La₅Zr₂S₁₂ [C2/m]
functional: r2SCAN+rVV10
E_form: -2.18 eV per atom